Computed values

According to optB88-vdW, Al2AuCu9 in P-3m1 has a density of states within about 0.4 eV of the Fermi level of 0.296 states/eV per atom.
According to LDA, ZrMoTiTe6 in R3 has a density of states within about 0.4 eV of the Fermi level of 0.617 states/eV per atom and a largest spin moment on one atom of 0.000 μB.